Simulation summary

[r²SCAN] Y12Co5Te (Immm): avg. Bader charge (Y) = 1.14 e, avg. Bader charge (Co) = -2.15 e, avg. Bader charge (Te) = -1.71 e
[r²SCAN] PdNb₂Ti₆ (P-1): avg. Bader charge (Ti) = 0.62 e, avg. Bader charge (Nb) = -0.94 e, avg. Bader charge (Pd) = -1.85 e
[r2SCAN+rVV10] PtCs₂ICl₃ (Amm2): avg. Bader charge (Cs) = 0.86 e, avg. Bader charge (Pt) = 0.40 e, avg. Bader charge (I) = -0.34 e, avg. Bader charge (Cl) = -0.59 e
[r²SCAN] Zn₄MgLa₂Ge₃ (P-4m2): avg. Bader charge (La) = 1.42 e, avg. Bader charge (Mg) = 1.45 e, avg. Bader charge (Zn) = -0.33 e, avg. Bader charge (Ge) = -0.99 e
[r²SCAN] Ga₅CoCe (P4/mmm): avg. Bader charge (Ce) = 1.21 e, avg. Bader charge (Co) = -0.54 e, avg. Bader charge (Ga) = -0.13 e
[r²SCAN] FeLa₂ (C2/m): avg. Bader charge (La) = 0.62 e, avg. Bader charge (Fe) = -1.25 e
[r2SCAN+U+rVV10] C₃H₉F₆N₃O₂V₂ (P222₁): avg. Bader charge (V) = 2.22 e, avg. Bader charge (C) = 0.64 e, avg. Bader charge (O) = -0.84 e, avg. Bader charge (N) = -1.29 e, avg. Bader charge (H) = 0.41 e, avg. Bader charge (F) = -0.75 e
[r²SCAN] ZnScY₂N (P4/mmm): avg. Bader charge (Y) = 1.52 e, avg. Bader charge (Sc) = 1.36 e, avg. Bader charge (Zn) = -2.32 e, avg. Bader charge (N) = -2.08 e
[r²SCAN] Sc2Pd3In2 (R-3m): avg. Bader charge (Sc) = 1.62 e, avg. Bader charge (Pd) = -1.20 e, avg. Bader charge (In) = 0.18 e
[r2SCAN+rVV10] C₂₈H₃₄N₈O₈S₂ (P-1): avg. Bader charge (C) = 0.20 e, avg. Bader charge (H) = 0.22 e, avg. Bader charge (O) = -1.35 e, avg. Bader charge (N) = -1.13 e, avg. Bader charge (S) = 3.38 e
[r²SCAN] Ag₂Ba₆P (P2₁/c): avg. Bader charge (Ba) = 0.90 e, avg. Bader charge (Ag) = -1.72 e, avg. Bader charge (P) = -1.96 e
[r2SCAN+rVV10] Cs3Sr2SnBr9 (P-3m1): avg. Bader charge (Cs) = 0.89 e, avg. Bader charge (Sr) = 1.56 e, avg. Bader charge (Sn) = 1.23 e, avg. Bader charge (Br) = -0.78 e
[r²SCAN] Zn₂IrMgLa (Imm2): avg. Bader charge (La) = 1.48 e, avg. Bader charge (Mg) = 1.50 e, avg. Bader charge (Ir) = -1.88 e, avg. Bader charge (Zn) = -0.56 e
[r2SCAN+rVV10] Ca₃S₂Cl₂ (C2/m): avg. Bader charge (Ca) = 1.54 e, avg. Bader charge (S) = -1.48 e, avg. Bader charge (Cl) = -0.83 e
[r²SCAN] MnSe (manganese(II) selenide) (Amm2): avg. Bader charge (Mn) = 1.10 e, avg. Bader charge (Se) = -1.10 e
[r²SCAN] Al₄CoLaSi₂ (P4/mmm): avg. Bader charge (La) = 1.42 e, avg. Bader charge (Co) = -4.10 e, avg. Bader charge (Al) = 1.64 e, avg. Bader charge (Si) = -1.94 e
[r²SCAN] AuAgTeS₃ (P2₁/m): avg. Bader charge (Ag) = 0.36 e, avg. Bader charge (Au) = 0.42 e, avg. Bader charge (Te) = 0.69 e, avg. Bader charge (S) = -0.49 e
[r2SCAN+rVV10] IrRhSr₂Ge₂ (Ibam): avg. Bader charge (Sr) = 1.23 e, avg. Bader charge (Rh) = -0.59 e, avg. Bader charge (Ir) = -0.92 e, avg. Bader charge (Ge) = -0.48 e
[r²SCAN] NbIrCuGa (F-43m): avg. Bader charge (Nb) = 1.33 e, avg. Bader charge (Ir) = -1.57 e, avg. Bader charge (Cu) = -0.10 e, avg. Bader charge (Ga) = 0.33 e
[r²SCAN] V₂Nb₃Si₃ (P6₃/mcm): avg. Bader charge (Nb) = 0.79 e, avg. Bader charge (V) = 0.80 e, avg. Bader charge (Si) = -1.33 e
[r2SCAN+rVV10] InTe (P63/mmc): avg. Bader charge (In) = 0.67 e, avg. Bader charge (Te) = -0.67 e
[r²SCAN] Ga₃W₂Zr₄C₃ (C2/c): avg. Bader charge (Zr) = 1.64 e, avg. Bader charge (W) = 0.79 e, avg. Bader charge (Ga) = -0.80 e, avg. Bader charge (C) = -1.92 e
[r2SCAN+rVV10] MoW₂Te₂Se₄ (P3m1): avg. Bader charge (W) = 0.93 e, avg. Bader charge (Mo) = 1.09 e, avg. Bader charge (Te) = -0.33 e, avg. Bader charge (Se) = -0.58 e
[r²SCAN] Sr₂AlNbO₆ (strontium aluminum niobate) (Fm-3m): avg. Bader charge (Sr) = 1.63 e, avg. Bader charge (Al) = 2.60 e, avg. Bader charge (Nb) = 2.84 e, avg. Bader charge (O) = -1.45 e